Formula & System & Method & Remark & ETS relative to the separated reactants [eV] & ETS − EIS, with the adsorbed state as initial state (IS) [eV] & ΔETS = ETS(with inhibitor) − ETS(without inhibitor), best site on each surface [eV] & Energy of the adsorbed products relative to the separated reactants [eV] & net reaction energy with reactants and products at infinite separation [eV] \\
\hline
amorphous SiO2 with 4.1 OH per nm² & reaction Co(CO)3(NO) → Co(CO)2(NO)* + CO at a full inhibitor layer of (dimethylamino)trimethylsilane (bound by SiMe3(NMe2) + H* → SiC3H9* + C2H7N; 2.8 per nm²), 1.45 nm² cell & r2SCAN+rVV10 & not checked against measurements; one patch of a glass that a learned potential made; the slab has a lower form & 1.24 & 1.71 & 0.35 & 1.18 & 1.30 \\